Calculated properties

N-doped m-Hf₀.₅Zr₀.₅O₂ (P21/c), 3.12% of anion sites substituted, with 1.56% compensating O vacancies, -2% biaxial strain relative to the polar phase's (111) plane, lowest-energy orientation for this phase, one Hf₁₆Zr₁₆O₆₁N₂ SQS cell | DFT-LDA (remark: not checked against measurements; the monoclinic phase is strongly distorted) | shortest edge of the pseudocubic cell: 5.007 Å | middle edge of the pseudocubic cell: 5.112 Å | longest edge of the pseudocubic cell: 5.282 Å
La:ZrO₂ in the antipolar Pbca phase, 6.25 cation% La, with compensating V_O on 1.56% of O sites, +2% biaxial strain relative to the polar phase's (111) plane, lowest-energy orientation for this phase, one Zr₃₀La₂O₆₃ SQS cell | GGA-PBEsol (remark: not checked against measurements) | shortest edge of the pseudocubic cell: 5.099 Å | middle edge of the pseudocubic cell: 5.147 Å | longest edge of the pseudocubic cell: 5.312 Å
tetragonal (P42/nmc) HfO2 with Sc on 12.5% of the cation sites and W on 6.25% of the cation sites, stress-free, one quasi-random Hf26Sc4W2O64 cell | r2SCAN+rVV10 (remark: not checked against measurements; the tetragonal cell is distorted, and is tetragonal only on average; the atoms moved further after the cell was relaxed, which leaves some stress) | shortest edge of the pseudocubic cell: 5.041 Å | middle edge of the pseudocubic cell: 5.065 Å | longest edge of the pseudocubic cell: 5.176 Å
Ga:ZrO₂ in the antipolar Pbca phase, 6.25 cation% Ga, with compensating V_O on 1.56% of O sites, +1% biaxial strain relative to the polar phase's (001) plane, lowest-energy orientation for this phase, one Zr₃₀Ga₂O₆₃ SQS cell | DFT-LDA (remark: not checked against measurements) | shortest edge of the pseudocubic cell: 4.940 Å | middle edge of the pseudocubic cell: 5.057 Å | longest edge of the pseudocubic cell: 5.249 Å
antipolar Pbca ZrO₂ co-doped with 3.12% Sc on the cation sublattice and 1.56% Cl on the anion sublattice, fully relaxed, single Zr₃₁ScO₆₃Cl SQS | DFT-LDA (remark: not checked against measurements) | shortest edge of the pseudocubic cell: 4.998 Å | middle edge of the pseudocubic cell: 5.039 Å | longest edge of the pseudocubic cell: 5.222 Å
antipolar Pbca phase of Hf₀.₅Zr₀.₅O₂ with 12.5% Ti substitution on the cation sublattice, -2% biaxial strain relative to the polar phase's (001) plane, lowest-energy orientation for this phase, one Hf₁₄Zr₁₄Ti₄O₆₄ SQS cell | r²SCAN (remark: not checked against measurements) | shortest edge of the pseudocubic cell: 4.909 Å | middle edge of the pseudocubic cell: 5.161 Å | longest edge of the pseudocubic cell: 5.212 Å
(Ba, W) co-doped monoclinic HfO₂ (P21/c) with 3.12% Ba and 3.12% W on the cation sites, fully relaxed, single Hf₃₀BaWO₆₄ SQS | HSE (remark: not checked against measurements) | shortest edge of the pseudocubic cell: 5.155 Å | middle edge of the pseudocubic cell: 5.191 Å | longest edge of the pseudocubic cell: 5.321 Å
antipolar orthorhombic (Pbca) ZrO2 with Ce on 6.25% of the cation sites, clamped to the polar phase's (111) plane at +1% biaxial strain, in its own lowest orientation, one quasi-random Zr30Ce2O64 cell | r²SCAN (remark: not checked against measurements) | shortest edge of the pseudocubic cell: 5.107 Å | middle edge of the pseudocubic cell: 5.141 Å | longest edge of the pseudocubic cell: 5.311 Å